Calculations on Cr2SiMoC4 [P3m1] (on the lattice of Ti2SiMoC4) with DFT (PBEsol) (remark: without LO-TO splitting) yield a maximum zone-center phonon frequency (no LO-TO splitting) of 669 cm^-1.